DFT results

crystal & space group & functional & n for E ∥ (θ = 38° from z, φ = 180° from x) & refractive index for polarisation parallel to the b-axis & n for E ∥ (θ = 52° from z, φ = 0° from x) \\
\hline
InAl$_2$P$_3$ & Cc & r²SCAN & 2.820 & 2.836 & 2.844 \\